Computed values

Crystal  Theory  Remark  Thermochemical threshold energy at 0 K [eV]
electron-induced loss of a singly charged iodine cation from gas-phase SiClBrI leaving neutral SiClBr and 2 free electrons  r²SCAN-D4//ωB97X-D3(BJ)  not checked against measurements  12.10